Compound & Space group & Case & lab value & Theory & Remark & Result \\
\hline
FeSe & P63mc & (10-10) surface, 10.1 Å film & - & DFT-PBE & not the ground state & nearest-neighbor distance averaged over all atoms 2.347 Å; separation of the film's two opposite outermost atomic planes 7.510 Å; shortest interatomic distance d_min 2.291 Å \\
ordered Si1.5Ge0.5C & No. 156 & (11-20) surface plane, 9.8 Å thick film & - & DFT-PBEsol & - & surface energy per unit area 0.8 J/m^2 \\
Co4Pt2Ni & No. 12 & - & - & MACE-MPA-0 (machine-learned potential) & - & formation energy 0.0 eV/atom \\
Zr2Ta3 & No. 166 & (0001) surface plane, 4.9 Å thick film & - & RPBE & doubtful: it includes the strain energy of another functional's geometry & surface energy per unit area 1.6 J/m^2 \\
ordered BiSbS1.5Te1.5 & - & Pb-on-Sb substitution (PbSb) (6-fold site) in a sheet, site fraction 1/4 & - & DFT-PBE & - & a-axis lattice constant 4.194 Å; lattice parameter b 7.347 Å; z_max − z_min of the atomic positions 7.396 Å; ⟨d⟩ from the doped site to its 6 NNs 3.158 Å; change in the in-plane area per atom 1.980 % \\
ordered WS0.5Se1.5 & No. 164 & P-on-S substitution (PS), 16.7% P doping & - & DFT-PBE & doubtful & net spin magnetisation per cell 0.000 μ_B; maximum local spin moment 0.000 μ_B \\
WGeSi & No. 12 & (100) surface plane, 4.0 Å thick film & - & DFT-PBEsol & - & electron work function 4.5 eV \\
IrPtSi2 & P21/m & - & - & DFT-r2SCAN & - & DOS within ~0.4 eV of E_F 0.140 states/eV per atom \\
ordered GaSe0.875S0.125 & No. 1 & neutral H interstitial defect (H_i), pure-element reservoirs, 32-atom supercell & - & PBE+D3 & doubtful: it includes the strain energy of another functional's geometry & defect formation enthalpy ΔH_f 1.6 eV \\
NaHg2SI & No. 123 & - & - & DFT-PBEsol & doubtful: it includes the strain energy of another functional's geometry & formation energy -0.5 eV/atom \\
NbW2CrP2 & No. 99 & (110) surface plane, 9.0 Å thick film & - & PET-OMat-S (machine-learned potential) & - & surface energy per unit area 1.7 J/m^2 \\
NiCu5 & No. 12 & - & - & DFT-PBE & - & shortest interatomic distance d_min 2.527 Å \\
ReSTe & No. 119 & neutral Te vacancy (VTe), pure-element reservoirs, 24-atom supercell & - & DFT-PBEsol & doubtful: it includes the strain energy of another functional's geometry & defect formation enthalpy ΔH_f 2.6 eV \\
In2GaP2As & No. 44 & (010) surface plane, 8.3 Å thick film & - & PBE+D3(BJ) & - & theoretical E_g 0.9 eV \\
TiNbO4 & No. 119 & - & - & DFT-PBE & - & net spin moment 0.1 μ_B/atom \\
TiCrC2 & R-3m & (11-20) surface, 8.8 Å film & - & DFT-PBEsol & - & DOS within ~0.2 eV of E_F 0.469 states/eV per atom \\
Zr2SeS3 & - & sheet & - & DFT-PBE & - & nearest-neighbor distance averaged over all atoms 2.595 Å; z_max − z_min of the atomic positions 3.290 Å; a-axis lattice constant 7.422 Å; average distance d_avg from S to the 3 nearest atoms 2.575 Å; average distance d_avg from Se to the 3 nearest atoms 2.701 Å \\
BiSb3S3Te3 & - & neutral S on the Te site (STe) (site 1 of 3) in a sheet, pure-element reservoirs, 20-atom supercell & - & WC & doubtful: it includes the strain energy of another functional's geometry & defect formation enthalpy ΔH_f -0.1 eV \\
ordered ZnS0.4Se0.4Te0.2 & No. 119 & (100) surface plane, 6.1 Å thick film & - & AM05 & - & electron affinity χ 3.4 eV \\
AgBiS2 & R-3m & neutral Bi vacancy, 28-atom cell, from the pure elements & - & r2SCAN+rVV10 & doubtful: it includes the strain energy of another functional's geometry & defect formation enthalpy ΔH_f 2.1 eV \\
SnTaVS6 & P312 & - & - & PBE+D3(BJ) & - & a-axis lattice constant 6.098 Å; unit-cell parameter c 5.533 Å; volumetric mass density 5.059 g cm⁻³; nearest-neighbor distance averaged over all atoms 2.432 Å; average spacing between adjacent layers 5.533 Å \\
B3NP2 & Imm2 & neutral P-on-B antisite (next to 2 N), 30-atom cell & - & HSE06@PBE & - & theoretical maximum gap around the Fermi energy 1.812 eV; theoretical energy of the lowest unoccupied state relative to the highest occupied state 1.812 eV \\
Sn2GeSe6 & No. 162 & sheet, number of layers: 1 & - & PBEsol+D3(BJ) & - & theoretical minimum direct band gap 0.826 eV \\
PdTeSe & P3m1 & (11-20) surface, 3.9 Å film & - & DFT (LDA) & - & E_vac − E_VBM 4.8 eV \\
WSTe & No. 160 & sheet, layer count 2 & - & DFT-r2SCAN & doubtful: the gap is so narrow that the bands may be crossed or inverted & theoretical E_g 0.1 eV \\
In2AlN3 & P3m1 & Ge substituting for Al (site 2 of 2), 1 in 6 & - & DFT-PBEsol & - & substitution energy 2.9 eV \\
LaAlH6 & No. 166 & (11-20) surface plane, 6.4 Å thick film & - & DFT-PBEsol & - & separation of the film's two opposite outermost atomic planes 5.564 Å; shortest interatomic distance d_min 1.700 Å \\
4H-gallium monoselenide & - & sheet, number of layers: 1 & GaSe (phase not stated): electron affinity 3.35 eV & PBE+D4 & - & electron affinity χ 3.8 eV \\
ordered GeS0.5Se0.5 & - & Al-on-Ge substitution (AlGe) (next to 2 S and 1 Se) in a sheet, 12.5% Al doping & - & HSE03 & - & electron work function 3.4 eV \\
MnCoPdNi & No. 47 & - & - & SevenNet-l3i5 (machine-learned potential) & - & G_VRH 64.76 GPa; VRH Young's modulus 168.1 GPa \\
YScInN3 & P2/m & - & - & revTPSS & doubtful: it includes the strain energy of another functional's geometry & formation energy -1.2 eV/atom \\
In2MnFeO6 & No. 187 & neutral In vacancy (VIn), 30-site supercell & - & DFT-PBEsol & - & DOS within ~0.4 eV of E_F 0.257 states/eV per atom; near-E_F spin polarization -4.00 %; net spin magnetisation per cell 21.18 μ_B; maximum local spin moment 3.278 μ_B \\